- Dy2O3 (110)/RbErO2 (10-14) junction: r2SCAN+rVV10 with HSE06 band edges (remark: 4f levels left out) valence offset (film less substrate) -0.204 eV, conduction offset (film less substrate) 0.199 eV
- TlBr (100)/rhombohedral Al2O3 (0001) junction: r2SCAN+rVV10 with HSE06 band edges valence offset (film less substrate) 2.24 eV, conduction offset (film less substrate) -4.11 eV
- Fd-3m Ge(100) on C2/m As2Te3(100): r2SCAN+rVV10 with HSE06 band edges valence offset (film less substrate) 0.488 eV, conduction offset (film less substrate) 0.494 eV
- cubic C (110)/ScNiBi (110) junction: r2SCAN+rVV10 with HSE06 band edges valence offset (film less substrate) -1.13 eV, conduction offset (film less substrate) 3.97 eV
- P2/c ScTaO4(010) on Cmcm CaSO4(010): r2SCAN+rVV10 with HSE06 band edges valence offset (film less substrate) 0.564 eV, conduction offset (film less substrate) -1.86 eV
- ScNiSb (100)/PbZrO3 (001) junction: r2SCAN+rVV10 with HSE06 band edges valence offset (film less substrate) 3.47 eV, conduction offset (film less substrate) 0.297 eV
- LaRhO3 (100)/AlP (110) junction: r2SCAN+rVV10 with HSE06 band edges valence offset (film less substrate) 0.0507 eV, conduction offset (film less substrate) -0.0680 eV
- F-43m AlP(111)B on P21 Te2O5(100), fit 3: r2SCAN+rVV10 with HSE06 band edges valence offset (film less substrate) 1.37 eV, conduction offset (film less substrate) 0.303 eV
- monoclinic HfZrO4 (001) [ferroelectric hafnia (100)]/Sc4C3 (100) junction: r2SCAN+rVV10 with HSE06 band edges valence offset (film less substrate) -4.01 eV, conduction offset (film less substrate) 0.740 eV
- ZrSe2 (0001)/hexagonal Si3N4 (0001) junction: r2SCAN+rVV10 with HSE06 band edges valence offset (film less substrate) 0.0802 eV, conduction offset (film less substrate) -4.86 eV
- SrH2 (100)/Ge (111) junction: r2SCAN+rVV10 with HSE06 band edges valence offset (film less substrate) -2.08 eV, conduction offset (film less substrate) 1.46 eV
- ZrGeO4 (001)/GaGeTe (0001) junction: r2SCAN+rVV10 with HSE06 band edges valence offset (film less substrate) -4.17 eV, conduction offset (film less substrate) 0.845 eV
- La2Si2O7 (001)/CaZn2P2 (0001) junction: r2SCAN+rVV10 with HSE06 band edges valence offset (film less substrate) -3.40 eV, conduction offset (film less substrate) 2.05 eV
- BaO (100)/Si (100) junction: r2SCAN+rVV10 with HSE06 band edges valence offset (film less substrate) -2.38 eV, conduction offset (film less substrate) -0.273 eV
- cubic La2O3 (110)/AgCl (110) junction: r2SCAN+rVV10 with HSE06 band edges valence offset (film less substrate) -0.887 eV, conduction offset (film less substrate) 1.66 eV
- Fm-3m K2Pt(111) on I-42d CuGaS2(103), fit 2: r2SCAN+rVV10 with HSE06 band edges valence offset (film less substrate) 0.646 eV, conduction offset (film less substrate) 0.287 eV